Computed values

formula	symmetry	case	functional	remark	result
CsTa14W20Sb4	P4/mmm	-	r²SCAN	-	heat of formation -0.07 eV atom⁻¹
BaCuGa	P4/nmm	-	r²SCAN	-	heat of formation -0.27 eV atom⁻¹
B2AsP	Pmc21	-	r²SCAN	-	magnetic moment 0.00 μ_B/atom
Cu3TiNb3O11	R-3c	-	r2SCAN+U	-	calculated density 5.59 g/cm³; formation energy with respect to competing phases 29 meV atom⁻¹
LuGe	Cmcm	-	r²SCAN	-	calculated density 9.81 g/cm³; formation energy with respect to competing phases -26 meV atom⁻¹; atomisation energy per atom 4.98 eV atom⁻¹; DOS(EF) 0.38 per eV per atom
Mg3Mn2Te5	Imm2	(100) slab	r²SCAN	-	Ead (intact NH3, r2SCAN) -1.32 eV
PbMn8Si15O40	P-1	-	r2SCAN+U	-	heat of formation -2.68 eV atom⁻¹
Co3Ni12Bi	P4/mmm	-	r²SCAN	-	heat of formation 0.10 eV atom⁻¹
Al2SbAs	P-4m2	-	HSE	-	calculated direct gap Eg^dir 1.33 eV
AgFeSe2	Pna21	-	r²SCAN	-	magnetic moment 0.00 μ_B/atom
Sc2Te3 (scandium sesquitelluride)	R-3m	-	r2SCAN+D4	-	bulk elastic modulus 28 GPa
KTiON	P4/nmm	-	r²SCAN	-	calculated density 3.28 g/cm³; formation energy with respect to competing phases -95 meV atom⁻¹; atomisation energy per atom 5.42 eV atom⁻¹
Ca2LaN2	P-3m1	-	r2SCAN+rVV10	-	V/N 22.0 Å3/atom
LiCrSiO4	Pnma	(010) slab	r²SCAN	-	IP 5.43 eV
Ni2GeSi3	P4/nmm	-	r²SCAN	-	heat of formation -0.28 eV atom⁻¹
Na3Dy4CuPd24O32	Imm2	-	HSE	4f levels left out	calculated Eg 0.47 eV
ZnSi2N2	Pbca	neutral N vacancy defect, N-rich conditions	r²SCAN	-	formation energy 4.23 eV
CuW8N12	P312	-	r²SCAN	the magnetic order is undecided	largest atomic magnetic moment 0.45 μB; magnetization 0.05 T; magnitude of the spin polarisation of the Fermi-level density of states 34 %
Sr4MnRh4Cu	P2/m	-	r²SCAN	-	calculated density 5.03 g/cm³; formation energy with respect to competing phases 66 meV atom⁻¹; atomisation energy per atom 3.81 eV atom⁻¹; DOS(EF) 0.80 per eV per atom
NbVO5	Pmn21	-	HSE	-	calculated Eg 3.21 eV
Na4Ni7O16	P-1	-	r2SCAN+U	-	proportion of the equilibrium particle surface occupied by the dominant facet type 43 %
Ca3SbAs	Pnma	-	r2SCAN+rVV10	-	heat of formation -1.28 eV atom⁻¹
BaPaW2N6	P4/mmm	-	r²SCAN	-	calculated Eg 0.00 eV
Mo13Sb2	I4/mmm	-	r²SCAN	-	bulk elastic modulus 131 GPa
Lu3Y2Ge3	P63/mcm	-	r²SCAN	-	calculated density 8.01 g/cm³; formation energy with respect to competing phases 20 meV atom⁻¹; atomisation energy per atom 4.98 eV atom⁻¹; DOS(EF) 0.45 per eV per atom
MgIn4Sn2Te5I4	P3m1	-	r²SCAN	-	heat of formation -0.59 eV atom⁻¹
Be2PoTe	P3m1	-	HSE06 with spin-orbit coupling	-	offset of the lowest direct bandgap above the fundamental bandgap (HSE06 hybrid functional with spin–orbit interaction) 0.23 eV; HSE06 band gap reduction due to spin-orbit coupling 0.75 eV
Sc2PS	R-3m	-	r²SCAN	-	bulk elastic modulus 102 GPa
MgNi7Ge4O16	R-3m	-	HSE	-	calculated Eg 4.04 eV
Sc5Sb4Te	Immm	-	r2SCAN+rVV10	-	V/N 25.1 Å3/atom
SrLaCuS3	Pnma	-	r²SCAN	-	magnetic moment 0.00 μ_B/atom
monoclinic lanthanum orthotantalate	P21/c	-	r²SCAN	-	shear modulus of elasticity 52 GPa; elastic modulus (E) 132 GPa